Computed values

| formula | symmetry | functional | volume-normalised absorption cross-section of a small spherical particle in water over 400–700 nm [μm²/μm³] | volume-normalised absorption cross-section of a small spherical particle in water over 700–1350 nm [μm²/μm³] |
|---|---|---|---|---|
| Mn2Fe intermetallic | I4/mmm | r²SCAN | 16 | 3.7 |